Calculations on rhombohedral CaHf<sub>3</sub>C<sub>2</sub>N<sub>2</sub> (R-3m) with DFT (r2SCAN) yield a volume of 13 Å³/atom.
Calculations on orthorhombic Cs<sub>3</sub>VTe<sub>3</sub>S (Pnma) with r2SCAN+rVV10 yield an energy of formation of -1.1 eV/atom.
Calculations on monoclinic sodium pentazolate (C2/c) (gap: HSE06, wavelength: 589, thickness: 500) with r2SCAN+rVV10 yield a calculated Kane energy of the transition across the least direct gap of 0.00 eV.
Calculations on Y2ZnGe3 (P6/mmm) with DFT (r2SCAN) yield an energy of formation of -0.6 eV/atom.
With DFT (r2SCAN), we obtain for rhombohedral MgNi<sub>3</sub>O<sub>7</sub> (R-3c) an energy of formation of -1.3 eV/atom.
Calculations on tetragonal Fe<sub>2</sub>CoNi<sub>5</sub>(001) (I4/mmm) with DFT (r2SCAN) yield a surface energy of 2.7 J/m2.
Calculations on Mn3Al2Si4 (I4/mmm) with DFT (r2SCAN) (remark: the magnetic order is undecided) yield a lead of parallel spins over the best other order of 1 meV per magnetic atom.
Calculations on hexagonal tantalum diboride with isotropic Eliashberg theory in PBEsol yield a superconducting temperature by isotropic Eliashberg theory of 11.2 K.
With r2SCAN+U, by a search for non-collinear orders, we obtain for cubic CdMnFe<sub>4</sub>O<sub>8</sub> (F-43m) a net moment with spins free to turn of 15.00 μB per formula unit.
With DFT (PBEsol), we obtain for triclinic ordered Zr<sub>0.5</sub>Ti<sub>0.5</sub>Pt (P-1) a density of 12.71 g/cm³, an energy above competing phases of 42 meV/atom and a states at Fermi level of 0.65 per eV per atom.
With r2SCAN+rVV10, we obtain for monoclinic CuAlTeSe (Cc) a volume of 24 Å³/atom.
With PBEsol, harmonic, we obtain for Co5CdIn10 (P2/m) a lowest optical phonon at Γ (negative if imaginary) by PBEsol of 27 cm⁻¹, a highest phonon at Γ without the LO shift by PBEsol of 264 cm⁻¹, a lowest phonon among the waves that double the cell (negative if imaginary) by PBEsol of 29 cm⁻¹, a most imaginary phonon (negative, or 0 if there is none) by PBEsol of 0 cm⁻¹, a top of the phonon spectrum by PBEsol of 270 cm⁻¹ and a mean phonon frequency by PBEsol of 132 cm⁻¹.
Calculations on RuO2 (P42/mnm) with time-dependent r2SCAN yield a main peak of electron energy loss by TDDFT of 31.5 eV.
With HSEsol, we obtain for cinnabar-type mercuric selenide (P3<sub>1</sub>21) an electronic permittivity of 9.41, a lowest optical vibration at Γ of 24 cm⁻¹ and a highest vibration at Γ, with the longitudinal shift of 240 cm⁻¹. In experiments on HgSe (zincblende, F-43m), the electronic permittivity is 15.9.
With r2SCAN+U, we obtain for orthorhombic CuFeO(PO<sub>4</sub>) (Pnma) a density of 4.40 g/cm³ and an energy above competing phases of -13 meV/atom.
With DFT (r2SCAN), we obtain for monoclinic Zr<sub>2</sub>Mo<sub>2</sub>C<sub>3</sub> (C2/m) (spin-orbit: if heavy) a logarithmic mean energy of the phonons that couple in r2SCAN, with any correction for spin-orbit coupling of 27.9 meV, a London penetration depth without defects in r2SCAN, with any correction for spin-orbit coupling of 60 nm, a coherence length without defects in r2SCAN, with any correction for spin-orbit coupling of 209 nm, a spread of the superconducting gap over the Fermi surface in r2SCAN, with any correction for spin-orbit coupling of 38 % and a product of λ and the phonons' mean square energy in r2SCAN, with any correction for spin-orbit coupling of 834 meV².